With HSE12s, we obtain for TaCuSi (P63/mmc) a computed VBM–CBM gap of 0.00 eV.